First-principles data

Within LDA, niobium arsenide in P-6m2, no. 187 is found to have a DOS near EF (about ±0.2 eV) of 0.205 states/eV per atom, a Fermi velocity averaged over the Fermi surface of 3.342 10⁵ m/s, a Hill-averaged shear modulus GH of 110.3 GPa, an isotropic Young's modulus in the Voigt–Reuss–Hill (VRH) scheme of 275.6 GPa, an elastic stiffness c11 of 253.8 GPa and an elastic stiffness c12 of 106.2 GPa.
tr3-calcium disilicide was studied in PBEsol, where its DOS near EF (about ±0.2 eV) equals 0.251 states/eV per atom, its Fermi velocity averaged over the Fermi surface equals 4.099 10⁵ m/s, its direction-averaged ωp equals 2.457 eV, its basal-plane Drude plasma energy ħω_p equals 2.181 eV, its intraband plasma energy for polarisation parallel to the c axis equals 2.932 eV and its orientation-averaged ρλ product equals 36.72 10⁻¹⁶ Ω m².
molybdenum dihydride in I4/mmm, no. 139 (on the lattice of TiH2) was studied in PBE, where its DOS near EF (about ±0.2 eV) equals 0.418 states/eV per atom and its Fermi velocity averaged over the Fermi surface equals 5.454 10⁵ m/s.
Within r2SCAN, cubic Laves phase CaIr2 is found to have a DOS near EF (about ±0.2 eV) of 0.890 states/eV per atom, a direction-averaged ωp of 3.679 eV and an orientation-averaged ρλ product of 12.20 10⁻¹⁶ Ω m².
Within PBE, Cu2Al3 in P-3m1 (+2% biaxial strain in the (0001) plane) is found to have a DOS near EF (about ±0.2 eV) of 0.279 states/eV per atom.
hcp magnesium in P63/mmc, no. 194 (+1.5% biaxial strain in the (0001) plane) was studied in r2SCAN, where its DOS near EF (about ±0.2 eV) equals 0.394 states/eV per atom, its Fermi velocity averaged over the Fermi surface equals 9.293 10⁵ m/s, its direction-averaged ωp equals 7.305 eV, its basal-plane Drude plasma energy ħω_p equals 7.220 eV, its intraband plasma energy for polarisation parallel to the c axis equals 7.473 eV and its orientation-averaged ρλ product equals 10.73 10⁻¹⁶ Ω m².
Within PBEsol, W3Ni in Pm-3m is found to have a DOS near EF (about ±0.2 eV) of 0.766 states/eV per atom, a Fermi velocity averaged over the Fermi surface of 5.461 10⁵ m/s, a Hill-averaged shear modulus GH of 91.47 GPa, an isotropic Young's modulus in the Voigt–Reuss–Hill (VRH) scheme of 248.7 GPa, an elastic stiffness c11 of 345.1 GPa and an elastic stiffness c12 of 270.0 GPa.
Within vdW-DF-C09, rock-salt titanium carbide is found to have a DOS near EF (about ±0.2 eV) of 0.148 states/eV per atom.
Within LDA, HfCl2 in Fm-3m is found to have a DOS near EF (about ±0.2 eV) of 1.339 states/eV per atom and a Fermi velocity averaged over the Fermi surface of 1.972 10⁵ m/s.
Within PBEsol, hexagonal tantalum diboride (-3.6% uniaxial strain along [11-20], other dimensions held) is found to have a DOS near EF (about ±0.2 eV) of 0.319 states/eV per atom, a Fermi velocity averaged over the Fermi surface of 9.030 10⁵ m/s, a direction-averaged ωp of 9.451 eV, an orientation-averaged ρλ product of 5.632 10⁻¹⁶ Ω m², a strain energy of 24.75 meV/atom and a uniaxial normal stress (compression negative) of -25.52 GPa.
RuIrGeSi in P4mm was studied in AM05, where its DOS near EF (about ±0.2 eV) equals 0.474 states/eV per atom and its Fermi velocity averaged over the Fermi surface equals 4.961 10⁵ m/s.
Within PBEsol, the Rh-Ru compound RhRu3 in P-6m2, no. 187 is found to have a DOS near EF (about ±0.2 eV) of 0.837 states/eV per atom, a Fermi velocity averaged over the Fermi surface of 5.523 10⁵ m/s, a Hill-averaged shear modulus GH of 187.5 GPa, an isotropic Young's modulus in the Voigt–Reuss–Hill (VRH) scheme of 473.7 GPa, an elastic stiffness c11 of 599.8 GPa and an elastic stiffness c12 of 206.2 GPa.
Within r2SCAN, lanthanum rhodium boride (LaRh3B2) in P6/mmm, no. 191 is found to have a DOS near EF (about ±0.2 eV) of 0.471 states/eV per atom.
TaTiMo in P3m1 was studied in AM05, where its DOS near EF (about ±0.2 eV) equals 1.123 states/eV per atom.
Within PBE, Zr2NbCN2 in P3m1, no. 156 is found to have a DOS near EF (about ±0.2 eV) of 0.312 states/eV per atom.
niobium was studied in LDA, where its DOS near EF (about ±0.2 eV) equals 1.468 states/eV per atom and its Fermi velocity averaged over the Fermi surface equals 5.788 10⁵ m/s.
Within LDA, zirconium vanadium carbide (ZrVC2) in P4/mmm, no. 123 is found to have a DOS near EF (about ±0.2 eV) of 0.462 states/eV per atom and a Fermi velocity averaged over the Fermi surface of 4.044 10⁵ m/s.
Within PBEsol, the Zn-Ga compound Zn3Ga2 in R-3m, no. 166 (on the lattice of Li3Ga2) is found to have a DOS near EF (about ±0.2 eV) of 0.306 states/eV per atom, a direction-averaged ωp of 11.59 eV, a basal-plane Drude plasma energy ħω_p of 11.30 eV, an intraband plasma energy for polarisation parallel to the c axis of 12.15 eV, an orientation-averaged ρλ product of 5.747 10⁻¹⁶ Ω m² and an in-plane ρ0 × λ (⊥ c) of 5.876 10⁻¹⁶ Ω m².
ScCuAs2 in P4/nmm was studied in PBEsol, where its DOS near EF (about ±0.2 eV) equals 0.286 states/eV per atom, its Hill-averaged shear modulus GH equals 56.13 GPa, its isotropic Young's modulus in the Voigt–Reuss–Hill (VRH) scheme equals 143.1 GPa, its elastic stiffness c11 equals 188.2 GPa, its elastic stiffness c12 equals 70.62 GPa and its elastic stiffness c13 equals 75.77 GPa.
tungsten silicide (WSi) in Pm-3m, no. 221 (on the lattice of RuSi) was studied in PBEsol, where its DOS near EF (about ±0.2 eV) equals 0.964 states/eV per atom, its Fermi velocity averaged over the Fermi surface equals 5.141 10⁵ m/s, its direction-averaged ωp equals 9.081 eV and its orientation-averaged ρλ product equals 3.891 10⁻¹⁶ Ω m².
Within PBE, ZrMoGe2 in R-3m is found to have a DOS near EF (about ±0.2 eV) of 0.707 states/eV per atom and a Fermi velocity averaged over the Fermi surface of 2.963 10⁵ m/s.
the La-Al compound LaAl4 in I4/mmm, no. 139 was studied in PBE, where its DOS near EF (about ±0.2 eV) equals 0.506 states/eV per atom.
calcium gallium oxide (CaGaO) in P4/nmm, no. 129 was studied in PBEsol (remark: doubtful), where its DOS near EF (about ±0.2 eV) equals 0.169 states/eV per atom.
IrRhAg2 in P3m1 was studied in r2SCAN, where its DOS near EF (about ±0.2 eV) equals 0.857 states/eV per atom, its Fermi velocity averaged over the Fermi surface equals 4.105 10⁵ m/s, its Hill-averaged shear modulus GH equals 66.63 GPa, its isotropic Young's modulus in the Voigt–Reuss–Hill (VRH) scheme equals 177.8 GPa, its elastic stiffness c11 equals 329.9 GPa and its elastic stiffness c12 equals 139.6 GPa.